DFT-HSE06 run on PdAu3Cu2Sn8 [Pm] finished: volume = 22.3 Å³ per atom